According to DFT-HSE06, the (101) surface of Y2Se2S (Immm) (ending in YSe over S, from the bulk band edges) has an electron affinity of 3.05 eV.
At the DFT-r2SCAN level, a (10-10)-oriented surface of lanthanum oxycyanamide (La2O2(CN2)) (P-3m1) (terminated by a half layer of CN2 over LaO, from the bulk band edges) shows an electron affinity of 1.64 eV.
According to DFT-r2SCAN, the VCoSi(001) surface (Pnma) (terminated by V over Si, from the bulk band edges) has an electron affinity of 3.84 eV.
According to DFT-HSE06, the cation-ordered rocksalt trilithium niobate(100) surface (terminated by Li3O3 over NbO, from the bulk band edges) has an electron affinity of 1.77 eV.
According to DFT-HSE06, the Sr3ZnO4(221) surface (Cmmm) (terminated by O over SrZn, from the bulk band edges) has an electron affinity of 1.26 eV.
At the DFT-r2SCAN level, the ZnAlON(110) surface (Pmc21) (terminated by ZnAlON over ZnAlON, from the bulk band edges) shows an electron affinity of 3.42 eV.
At the DFT-HSE06 level, a (111)-oriented surface of barium iron tantalate (Ba2FeTaO6) (Fm-3m) (terminated by a half layer of Fe over BaO3, from the bulk band edges) shows an electron affinity of 1.49 eV.
At the DFT-r2SCAN level, a (10-10)-oriented surface of dysprosium hexacyanocobaltate(III) (DyCo(CN)6) (P63/mmc) (terminated by 2 N over Dy, from the bulk band edges) (remark: 4f levels left out) shows an electron affinity of 3.00 eV.
At the DFT-HSE06 level, the Sr2SeS(110) surface (P4/mmm) (terminated by Sr2SeS over Sr2SeS, from the bulk band edges) shows an electron affinity of 1.91 eV.
At the DFT-HSE06 level, the (100) surface of perovskite YGaO3 (Pnma) (ending in 2 O over Y, from the bulk band edges) shows an electron affinity of 1.92 eV.
At the DFT-HSE06 level, the Pb2UTeO8(010) surface (P21/c) (terminated by O over Pb, from the bulk band edges) shows an electron affinity of 3.65 eV.
At the DFT-r2SCAN level, the Ti3Pt4Bi2Sb2(110) surface (I-42m) (terminated by TiPt2Sb2 over Pt, from the bulk band edges) shows an electron affinity of 3.95 eV.
At the DFT-r2SCAN level, the (01-12) surface of GaAl7O12 (R-3) (ending in half a plane of O over 4 O and 4 Al, from the bulk band edges) shows an electron affinity of 2.42 eV.
At the r2SCAN+U level, the MnGa2F6(010) surface (C2/c) (terminated by 2 F over 2 F and 2 Ga, from the bulk band edges) shows an electron affinity of 2.93 eV.
At the DFT-r2SCAN level, the YScN2(10-17) surface (R-3m) (terminated by a half layer of Sc over N, from the bulk band edges) shows an electron affinity of 2.52 eV.
At the DFT-r2SCAN level, a (001)-oriented surface of dilithium cuprate (Li2CuO2) (C2/m) (terminated by Li over O, from the bulk band edges) shows an electron affinity of 1.68 eV.